1. HgC10N2H8Br2 (Cmmm, no. 65): r2SCAN+rVV10 layer electron affinity 3.81 eV, layer thickness between outermost nuclei 4.31 Å, layer spacing in the crystal 6.32 Å, shortest contact between layers 2.47 Å
2. ThTe2I2 (C2/m, no. 12): r2SCAN+rVV10 layer electron affinity 3.99 eV, layer thickness between outermost nuclei 4.94 Å, layer spacing in the crystal 7.26 Å, shortest contact between layers 3.69 Å